Computed values

crystal & space group & theory & formation energy from the elements [eV per atom] \\
\hline
tetragonal Cu$_2$PtZn & No. 123 & DFT (r2SCAN) & -0.33 \\
monoclinic Ca$_2$GaPd$_2$ & No. 15 & DFT (r2SCAN) & -0.80 \\
tetragonal Na$_{16}$PRb$_8$Sb$_7$Se$_{32}$ & No. 121 & HSEsol & -0.88 \\
tetragonal Ge$_2$NbTi$_2$ & No. 127 & DFT (r2SCAN) & -0.68 \\
monoclinic C$_7$F$_8$GeN$_8$S$_8$Sn$_8$ & No. 8 & HSE06+D3 & -0.53 \\
monoclinic Cd$_2$Ge$_2$P$_3$Sb & No. 5 & r2SCAN+rVV10 & -0.08 \\
triclinic BaCd$_3$Te$_{12}$Zn$_8$ & No. 1 & HSEsol & -0.63 \\
PbFCl-type CaBrF & P4/nmm & r2SCAN+rVV10 & -3.34 \\